Computed values

* ZrO2 (P42/nmc), (100) surface, 5.4 Å film: PBE0@PBE EA 1.22 eV [experiment: ZrO2 (phase not stated): electron affinity = 2.4 eV]
* GaS (R-3m), sheet, 3 layers: DFT (LDA) EA 4.16 eV
* MoSSe (P3m1), sheet, 1 layer: hybrid DFT (HSE06) (remark: doubtful) EA 3.42 eV
* SiO₂ (100) surface (Pna2₁), 5.1 Å thick layer: DFT (LDA) EA 2.90 eV [experiment: SiO2 (amorphous): electron affinity = 0.9 eV (298 K)]
* In₂NP (110) surface (Pmc2₁), 10.0 Å thick layer: DFT-PBEsol EA 4.57 eV
* GaAl₂N₃ (112̄0) surface (P3m1), 7.8 Å thick layer: PBE+D3 EA 3.43 eV
* CdHgS2 (P3m1), (11-20) surface, 4.2 Å film: hybrid DFT (HSE06) EA 3.60 eV
* HfSSe (P3m1), 2D sheet, 3-layer: PBE+D3(BJ) EA 5.12 eV